Calculated properties

Compound & Symmetry & Theory & Remark & Enthalpy of mixing ΔH_mix from the C2/m end members HfNbTi2C4 and HfNbTa2C4 [meV atom⁻¹] \\
\hline
TiTa3Nb2Hf2C8 & P1, No. 1 & DFT-LDA & doubtful: it includes the strain energy of another functional's geometry & -12.68 \\